{"compound": "a-InGaZnO4 (cooling rate 3 K/ps)", "system": "In atom (neighbours O at 2.01, 2.03, 2.17 and 2.54 Å; H at 1.82 Å; nearest metal Ga at 2.97 Å; 1.62 Å from the defect) at an O vacancy holding one H (charge 0; as H on metal; the missing O was bonded to 2 In, 1 Ga and 1 Zn; nearest metals In at 1.6 Å, Ga at 2.3 Å, Zn at 2.3 Å, In at 2.4 Å and Ga at 3.4 Å)", "method": "LAK on r2SCAN geometries", "remark": "a learned potential made the glass; it may ionize in a larger cell; this form is never the stable one in HSE06", "local s spin magnetization inside the PAW sphere [electrons]": -0.003, "p-electron spin moment of the atom within its PAW sphere [electrons]": -0.001, "l = 2 spin population in the atom's PAW augmentation sphere [electrons]": 0.008}